compound; space group; system; theory; remark; result
monoclinic InSc5N6; C2/m; -; DFT-HSE06; -; theoretical bandgap energy 1.66 eV
trigonal Al3Sb2As; P3m1; (11-20)-oriented surface, 4.3 Å film; SCAN; -; CBM depth below vacuum 3.72 eV
Li9PN2; R-3m; -; HSE06@PBE; -; theoretical bandgap energy 1.90 eV
rhombohedral GaLuO3; R3c; -; MACE-MPA-0 (machine-learned potential); -; "arithmetic mean of the Voigt and Reuss shear moduli 66.76 GPa; Young's modulus (Voigt–Reuss–Hill average) 174.6 GPa; elastic stiffness c11 285.3 GPa; elastic stiffness c12 149.4 GPa; elastic stiffness c13 89.07 GPa; elastic stiffness c33 189.3 GPa"
Pd2GeSi; Pmn21; (100) surface, 7.0 Å film; DFT-r2SCAN; -; WF 4.61 eV
trigonal ordered Ga0.5Al0.5P0.5Sb0.5; P3m1; (11-20)-oriented surface, 6.1 Å film; DFT-PBE; -; ionization potential 4.90 eV
monoclinic ordered Hf0.5Zr0.5SiO4; Cm; vanadium at the Si position (site 1 of 2), 1 in 6; DFT-PBEsol; -; "unit-cell edge length a 12.22 Å; b 3.764 Å; c-axis lattice parameter 6.467 Å; average of the 6 shortest interatomic distances from the doping site 1.941 Å; relative change in mean atomic volume 1.798 %"
tetragonal Ru2TaTi; P4/mmm; (110)-oriented surface, 8.7 Å film; DFT-r2SCAN; -; theoretical bandgap energy 0.00 eV
rutile-type silica; -; N at the O position (NO), 12.5% N; DFT-PBE; -; net μ_spin per cell 1 μ_B
InSe; Pnnm; (010) surface, 11.1 Å film; PET-OMAD-S+D3(BJ) (machine-learned potential); -; surface energy 0.72 J/m²
tetragonal CaSrPBr; P4/mmm; (110)-oriented surface, 9.2 Å film; DFT-PBE; -; ionization potential 3.35 eV
orthorhombic ordered Mg0.5Cd0.5S0.5Se0.5; Pmm2; -; r²SCAN+rVV10; -; conduction-band effective mass 0.20 m_e
L10 PtPd; -; -; DFT-PBE; doubtful; DOS within ~0.4 eV of E_F 1.582 states/eV per atom
orthorhombic SnMg2S3; Immm; neutral S vacancy (VS) (site 2 of 2), 30-atom cell, from the pure elements; DFT-PBE; doubtful: it includes the strain energy of another functional's geometry; formation energy E_f 2.90 eV
rhombohedral ScLiTe2; R3m; (11-20)-oriented surface, 4.6 Å film; DFT-PBE; doubtful: it includes the strain energy of another functional's geometry; surface energy 0.07 J/m²
rhombohedral ordered Mg0.5Zn0.5O; R-3m; neutral Zn vacancy (VZn), 28-atom cell; SCAN; -; "net μ_spin per cell 2 μ_B; largest local spin magnetic moment μ_spin 0.150 μ_B"